vdW-DF3-opt1 predicts that MgVGe (P4/nmm) (at 6 GPa) has a density of states N(E) averaged over approximately EF ± 0.2 eV of 0.494 states/eV per atom. r2SCAN+SOC predicts that YPt₂Au₃ (Imm2) has a density of states N(E) averaged over approximately EF ± 0.2 eV of 0.263 states/eV per atom.